First-principles data

HSE06 + SOC run on Ge2P2S6 (space group #7), n-type conduction finished: Seebeck coefficient S at T = 300 K and doping concentration 1e+18 cm⁻³ = -527 μV K⁻¹, Seebeck coefficient S at T = 300 K and doping concentration 1e+19 cm⁻³ = -331 μV K⁻¹, Seebeck coefficient S at T = 300 K and doping concentration 1e+20 cm⁻³ = -151 μV K⁻¹, Seebeck coefficient S at T = 300 K and doping concentration 1e+21 cm⁻³ = -32 μV K⁻¹
r2SCAN + SOC run on F7K3Si (space group #127), n-type conduction finished: Seebeck coefficient S at T = 300 K and doping concentration 1e+18 cm⁻³ = -417 μV K⁻¹, Seebeck coefficient S at T = 300 K and doping concentration 1e+19 cm⁻³ = -224 μV K⁻¹, Seebeck coefficient S at T = 300 K and doping concentration 1e+20 cm⁻³ = -73 μV K⁻¹
r2SCAN run on Mg5SeS4 (space group I4/mmm) finished: mass-specific isochoric heat capacity at 298 K = 0.690 J g⁻¹ K⁻¹
r2SCAN run on Bi3O6Y (space group #148) finished: band center of the strongest IR absorption = 270 cm-1, highest infrared intensity among the vibrational modes = 2613 km/mol, total infrared absorption intensity = 9888 km/mol, highest polar LO phonon frequency = 630 cm-1
r2SCAN run on Ba3Lu4O9 (space group #155) finished: energy above the ground-state hull = 8 meV per atom, cohesive energy = 6.54 eV/atom, density ρ = 8.06 g/cm^3
r2SCAN run on RbGe3NbO9 (space group P-6c2) finished: NLO coefficient d_powder = 0.11 pm/V, maximum second-order NLO coefficient d for co-polarized fundamental and SH waves = 0.16 pm/V, Miller coefficient = 0.011 pm/V
r2SCAN run on Al3B4O12Tm (space group #155) finished: Fröhlich polaron constant α of conduction electrons = 5.43, stabilisation energy of the electron polaron = 427 meV, average energy of the polar longitudinal-optic modes = 71 meV
r2SCAN run on AlCu4In3Se8 (space group #1) finished: Tr(ε_∞)/3 = 10.07